DFT results

r2SCAN meta-GGA gives Ti3PtN [I4/mcm] a nearest neighbours (Ti–N) of 2.06 Å and a nearest neighbours (Ti–Pt) of 2.67 Å.
r2SCAN + spin-orbit coupling gives TiCr3Al2C2 [No. 156] a magnetic anisotropy constant of 0.16 MJ/m³ and a magnetic anisotropy energy of 0.032 meV per magnetic atom.
r2SCAN meta-GGA gives ZnRuTeO6 [No. 102] a field gradient Vzz (Zn) of 1.97 ×10²¹ V/m², a field gradient's asymmetry (Zn) of 0.59, a quadrupole coupling size (Zn) of 5.82 MHz, a highest NQR line (Zn) of 1.65 MHz, a field gradient Vzz (Ru) of 17.1 ×10²¹ V/m² and a field gradient's asymmetry (Ru) of 0.06.
r2SCAN+rVV10 predicts that Tl2TiBr2Cl4 [C2/m] has an electron density of states mass of 3.8 m_e, an effective density of conduction states at 300 K of 1.9e+20 per cm³, a distance to the next conduction band of 0.00 eV, a hole mass of 1.2 m_e, a hole density of states mass of 2.5 m_e and an effective density of valence states at 300 K of 9.8e+19 per cm³.
r2SCAN meta-GGA predicts that NaIr2Ga2 [No. 127] has a volume of 15.4 Å³/atom.
r2SCAN meta-GGA gives HfCuSi2 [No. 129] a states at Fermi level with spin-orbit coupling of 0.34 per eV per atom and a cohesive energy with spin-orbit coupling of 5.28 eV/atom.
r2SCAN meta-GGA predicts that Ca4Pd3Au [No. 123] has an interband ε2 (3 eV) of 4.6 and an interband ε2 (5 eV) of 3.9.
r2SCAN meta-GGA gives CaY5Au6 [No. 65] a mean Bader charge (Ca) of 1.38 e, a mean Bader charge (Y) of 1.74 e and a mean Bader charge (Au) of -1.68 e.
r2SCAN meta-GGA gives the 155Gd Mössbauer spectrum of Gd(SO4)(OH) [No. 14] an isomer shift against a source in SmPd3 (Gd) of 0.61 mm/s, a quadrupole coupling (Gd) of 4.28 mm/s, a field gradient Vzz (Gd) of 9.73 ×10²¹ V/m² and a field gradient's asymmetry (Gd) of 0.83.
r2SCAN+rVV10 gives Sr4Te3I2 [No. 12] a mean Bader charge (Sr) of 1.50 e, a mean Bader charge (Te) of -1.46 e and a mean Bader charge (I) of -0.80 e.
r2SCAN meta-GGA predicts that Pd8Al2Se [No. 123] has an electrons per atom (filled shells, Pd 4d) of 9.3, a band centre from the Fermi level (filled shells, Pd 4d) of -3.00 eV, an electrons per atom (filled shells, Al 3p) of 1.9, a band centre from the Fermi level (filled shells, Al 3p) of -4.01 eV, an electrons per atom (filled shells, Se 4p) of 4.3 and a band centre from the Fermi level (filled shells, Se 4p) of -5.46 eV.
r2SCAN meta-GGA gives L21 Ni2TiGa an interband ε2 (3 eV) of 22 and an interband ε2 (5 eV) of 7.2.